* Eu3Co3Zn in Cmcm, No. 63: PBE+U magnetization M 2.71 μB/atom
* MnAuP in P-62m, No. 189: PBEsol DOS near E_F (about ±0.2 eV) 0.757 states/eV per atom, spin polarization near E_F -30.22 %, highest spin magnetic moment among all atomic sites 3.307 μ_B
* ordered Cd0.25Zn0.75O in Amm2, No. 38, +4.5% (001) biaxial strain: PBE lattice constant a 3.497 Å, lattice parameter b 7.052 Å, length of lattice vector c 8.855 Å, crystal density 5.666 g/cc, average nearest-neighbor distance 2.037 Å, minimum first-shell distance around Zn 1.992 Å
* zinc-blende ZnS: GW (G0W0 from PBE) calculated minimum vertical band gap 3.372 eV [measured: band gap = 3.68 eV (zinc blende, direct, bulk)]